Calculated properties

## Hf3GaN2 in P63/mmc
MACE-MPA-0 (machine-learned potential) results
elastic constant C44: 110.1 GPa
Poisson's ratio (Hill average): 0.268

## Al3CuNb2 in P6_3/mmc
PET-OMat-S (machine-learned potential) results
elastic constant C44: 91.10 GPa
Poisson's ratio (Hill average): 0.217
longitudinal speed of sound in a polycrystal: 6.772 km/s
transverse speed of sound in a polycrystal: 4.072 km/s
elastic Debye temperature: 540.0 K

## Co6Ti7 in R-3m
MACE-MPA-0 (machine-learned potential) results
elastic constant C44: 37.68 GPa
Poisson's ratio (Hill average): 0.338
longitudinal speed of sound in a polycrystal: 5.828 km/s
transverse speed of sound in a polycrystal: 2.884 km/s
elastic Debye temperature: 405.1 K

## BiAlCsH in P3m1
SevenNet-l3i5 (machine-learned potential) results
elastic constant C44: 7.45 GPa
Poisson's ratio (Hill average): 0.274
longitudinal speed of sound in a polycrystal: 2.190 km/s
transverse speed of sound in a polycrystal: 1.221 km/s
elastic Debye temperature: 127.8 K

## CoIn2 in I4/mcm
MACE-MPA-0 (machine-learned potential) results
elastic constant C44: 37.32 GPa
Poisson's ratio (Hill average): 0.251
longitudinal speed of sound in a polycrystal: 3.918 km/s
transverse speed of sound in a polycrystal: 2.261 km/s
elastic Debye temperature: 280.3 K

## RuPtNi2Al2 in P4mm
PET-OMat-S (machine-learned potential) results
elastic constant C44: 128.6 GPa
Poisson's ratio (Hill average): 0.338
longitudinal speed of sound in a polycrystal: 5.293 km/s
transverse speed of sound in a polycrystal: 2.616 km/s
elastic Debye temperature: 372.6 K

## InBaTeO6 in P312
MACE-MPA-0 (machine-learned potential) results
elastic constant C44: 17.51 GPa
Poisson's ratio (Hill average): 0.353
longitudinal speed of sound in a polycrystal: 4.249 km/s
transverse speed of sound in a polycrystal: 2.027 km/s
elastic Debye temperature: 262.2 K

## NiPd2Co4 in R3m
EAM (force field) results
elastic constant C44: 55.92 GPa
Poisson's ratio (Hill average): 0.344
longitudinal speed of sound in a polycrystal: 5.102 km/s
transverse speed of sound in a polycrystal: 2.486 km/s
elastic Debye temperature: 359.7 K